* Zr2WMo3N6 (space group No. 156), +1% biaxial strain parallel to (11-20): DFT (r2SCAN) lattice strain perpendicular to the (11-20) planes -0.727 %
* TiSiC2 (space group No. 186), +0.8% biaxial strain parallel to (11-20): DFT (PBE) lattice strain perpendicular to the (11-20) planes -0.462 %